We ran r²SCAN+D3 on ceria (CeO2) [Fm-3m] and found that its ω_max(Γ) with LO-TO splitting is 548 cm^-1 and its Γ-point LO phonon wavenumber is 548 cm^-1. Measurements on it find a zone-centre LO phonon of 597 cm⁻¹ (fluorite).
We ran revPBE+D3 on Ba2CuTeO6 [#12] and found that its ω_max(Γ) with LO-TO splitting is 647 cm^-1.
When perovskite YTiO3 [#62] is calculated with B3LYP, the ω_max(Γ) with LO-TO splitting is 683 cm^-1.
We ran B3LYP on ZrSiS [P4/nmm] (remark: the same as without the splitting, since it is a metal in B3LYP) and found that its ω_max(Γ) with LO-TO splitting is 336 cm^-1.
We ran r²SCAN on CaWO4 (calcium tungstate) [#88] and found that its ω_max(Γ) with LO-TO splitting is 933 cm^-1.
When AlB2-type MgB2 [P6/mmm] is calculated with AM05 (remark: the same as without the splitting, since it is a metal in AM05), the ω_max(Γ) with LO-TO splitting is 694 cm^-1.
We ran r²SCAN+U on pyrophanite (manganese titanate) [#148] (remark: with HSE06's ε∞) and found that its ω_max(Γ) with LO-TO splitting is 763 cm^-1.
We ran B3LYP on Ca12Al14O33 (C12A7) [#82] and found that its ω_max(Γ) with LO-TO splitting is 921 cm^-1.
We ran r²SCAN+U on monoclinic cupric oxide [#15] (remark: with HSE06's ε∞) and found that its ω_max(Γ) with LO-TO splitting is 667 cm^-1.
When TlCl [Pm-3m] is calculated with BLYP, the ω_max(Γ) with LO-TO splitting is 136 cm^-1 and the Γ-point LO phonon wavenumber is 136 cm^-1. Measurements on it find a zone-centre LO phonon of 158 cm⁻¹ (infrared reflectivity oscillator fit).
We ran r²SCAN on cubic cadmium telluride and found that its ω_max(Γ) with LO-TO splitting is 162 cm^-1 and its Γ-point LO phonon wavenumber is 162 cm^-1. In the lab, it shows a zone-centre LO phonon of 169.1 cm⁻¹.
We ran PBE0 on rocksalt sodium chloride [#225] and found that its ω_max(Γ) with LO-TO splitting is 255 cm^-1 and its Γ-point LO phonon wavenumber is 255 cm^-1. Experiment gives NaCl (Fm-3m) a zone-centre LO phonon of 264 cm⁻¹ (rock-salt, single crystal, from assignment of second-order Raman spectra).
When Nb3Br8 [R-3m] is calculated with revPBE (remark: it relaxed far from the starting structure), the ω_max(Γ) with LO-TO splitting is 289 cm^-1.
We ran PBE on Nb2CAs MAX phase (remark: the same as without the splitting, since it is a metal in PBE) and found that its ω_max(Γ) with LO-TO splitting is 601 cm^-1.
We ran HSE06+D3 on geikielite (MgTiO3) [R-3] and found that its ω_max(Γ) with LO-TO splitting is 849 cm^-1.
When 1T-ZrS2 [P-3m1] is calculated with PBE, the ω_max(Γ) with LO-TO splitting is 333 cm^-1.